Calculated properties

PBEsol ΔSCF on r2SCAN+rVV10 geometries gives a surface Ru atom (bonded to 9 Ru, and to Mo of the adsorbate; 0.1 Å below the adsorbate-free surface's top heavy atom) beside the adsorbed product of the step MoOCl4 → MoOCl3* + Cl* on Ru(0001) (clean surface) (coverage = 0.99/nm2) (remark: its lab check passed, but had no case like this; the product may have lower forms) a core-level Ru 3d5/2 binding energy (from the Fermi level, calibrated to one measured line) of 279.64 eV and a core-level Ru 3d5/2 binding-energy shift (relative to the substrate's own line) of -0.35 eV.